DFT results

We ran optB88-vdW//rev-vdW-DF2 on atomic B adlayer on Mo(111) (1.2 nm² surface supercell) (remark: lies above a mixture of thinner and denser layers in rev-vdW-DF2) and found that its mean formation energy per adsorbate (3.3 per nm², against BH3(g) and H2(g)) is -1.57 eV, its mean formation energy per adsorbate (4.2 per nm², against BH3(g) and H2(g)) is -1.59 eV and its mean formation energy per adsorbate (5.8 per nm², against BH3(g) and H2(g)) is -1.53 eV.
When the ruthenium (10-11) surface with adsorbed CHC (0.93 nm² surface supercell) is calculated with RPBE//rev-vdW-DF2, the mean formation energy per adsorbate (1.1 per nm², against CH4(g) and H2(g)) is 2.25 eV, the mean formation energy per adsorbate (2.2 per nm², against CH4(g) and H2(g)) is 2.25 eV, the mean formation energy per adsorbate (3.2 per nm², against CH4(g) and H2(g)) is 2.26 eV, the mean formation energy per adsorbate (4.3 per nm², against CH4(g) and H2(g)) is 2.40 eV, the mean formation energy per adsorbate (5.4 per nm², against CH4(g) and H2(g)) is 2.52 eV and the mean formation energy per adsorbate (6.5 per nm², against CH4(g) and H2(g)) is 2.67 eV.